First-principles data

Crystal  Symmetry  Case  Method  Remark  Result
Fe3Ni4Ga  I4/mmm, #139  point defect Ni_Ga⁰, vs. pure elements, 32 atoms/cell  N12  doubtful: it includes the strain energy of another functional's geometry  ΔEf 1.1 eV
HfCoAs  Pnma, #62  point defect Vac_Co⁰, 24-atom host supercell  r2SCAN+rVV10  -  D(E) averaged from about 0.4 eV below to about 0.4 eV above EF 0.448 states/eV per atom